Computed values

Crystal, System, Functional, Remark, Electron affinity [eV]
GeTe, "sheet, -3% biaxial strain in its plane", RPBE, -, 3.3
Br4 Cu1 Sb1, two-dimensional crystal, AM05, -, 4.2
As4 I3 P3, "two-dimensional crystal, under an in-plane biaxial strain of +2%", HSE06@PBE, doubtful, 5.1
In1 Sb1 Se1 Te2, two-dimensional crystal, DFT (PBEsol), -, 5.0
S4 Sn1 Ti1, "two-dimensional crystal, εxx = +3%, other strain components zero, x ∥ shortest lattice vector", DFT (PBEsol), -, 6.4
AsI3, "sheet, +0.5% biaxial strain in its plane", DFT (PBEsol), -, 3.9
ordered W0.5Mo0.5Te2, "two-dimensional crystal, under an in-plane biaxial strain of +0.5%", DFT (r2SCAN), -, 3.7
molybdenum(VI) sulfide, "two-dimensional crystal, under an in-plane biaxial strain of +0.5%", DFT (PBEsol), -, 5.6
Bi1 Sb1 Se3, two-dimensional crystal, MS2, doubtful, 4.9
ordered W0.5Mo0.5Se2, two-dimensional crystal, hybrid DFT (HSE06), -, 5.3
Bi1 Ge1 S4 Sb1, two-dimensional crystal, DFT (r2SCAN), doubtful, 6.0
Ge1 Sb2 Se4, two-dimensional crystal, DFT (PBE), doubtful, 4.8
diphosphorus triselenide, two-dimensional crystal, DFT (PBEsol), -, 3.7
InGaSe2, sheet, DFT (PBEsol), doubtful, 4.4
stannic sulfide, two-dimensional crystal, DFT (PBE), -, 5.2
Bi1 In1 Se1 Te2, two-dimensional crystal, PW91, doubtful, 4.2